Computed values

Sr$_{2}$HfTiO$_{6}$ [P4/mmm], (001) in-plane biaxial strain of +3%
functional: DFT (PBEsol)
ε$_{⊥}$ (normal to the (001) plane): -1.337 %

WTaC$_{2}$ [P4/mmm]
functional: DFT (LDA)
average DOS within approximately ±0.2 eV of the Fermi level: 0.389 states/eV per atom
Fermi-surface average of v$_{F}$: 8.405 10⁵ m/s

Cd4Pb2SeS5 [P3m1]
functional: MACE-MPA-0+D3(BJ) (machine-learned potential)
remark: without LO-TO splitting
highest phonon wavenumber at q = 0 (without LO–TO splitting): 280 cm⁻¹

GePbCSn [P3m1]
functional: MACE-MPA-0 (machine-learned potential)
bulk modulus B$_{0}$: 61 GPa

LuNbO4 [P-4m2]
functional: PET-OMat-S (machine-learned potential)
remark: without LO-TO splitting
highest phonon wavenumber at q = 0 (without LO–TO splitting): 636 cm⁻¹

inverse perovskite strontium lithium hydride
functional: DFT (PBEsol)
V/N: 10.6 Å³ per atom

TaVS$_{5}$ [I4mm]
functional: DFT (PBEsol)
V/N: 30.9 Å³ per atom

Ti$_{2}$NbMoC$_{4}$ [R3m]
functional: optB88-vdW
average DOS within approximately ±0.2 eV of the Fermi level: 0.399 states/eV per atom

RbWAs$_{2}$F [P4/mmm]
functional: optB86b-vdW
V/N: 21.5 Å³ per atom

Cs$_{2}$MoNaF$_{6}$ [Fm$\bar{3}$m]
functional: DFT (r2SCAN)
largest single-site spin moment (m$_{max}$): 1.746 μ_B

Nb$_{3}$Ru$_{6}$Co$_{2}$Ni [Pmm2], under 12 GPa pressure
functional: DFT (r2SCAN)
average DOS within approximately ±0.4 eV of the Fermi level: 0.893 states/eV per atom

Ta4SSe7 [P3m1]
functional: DFT (PBEsol)
remark: doubtful
average DOS within approximately ±0.4 eV of the Fermi level: 0.633 states/eV per atom

monoclinic Cr$_{3}$Se$_{4}$, +2% uniaxial strain parallel to [010]
functional: MS2
V/N: 19.8 Å³ per atom

AlAs (aluminum arsenide)
functional: HSE06@PBE
calculated min. direct gap: 2.532 eV
experimental value: smallest direct gap 3.13 eV (Gamma-Gamma)

Li$_{2}$Hf$_{2}$O$_{5}$ [P4/mmm]
functional: DFT (LDA)
harmonic mean of the directional hole effective masses: 1.635 m0

RbPtFeF$_{5}$ [Imma]
functional: DFT (r2SCAN)
largest single-site spin moment (m$_{max}$): 3.710 μ_B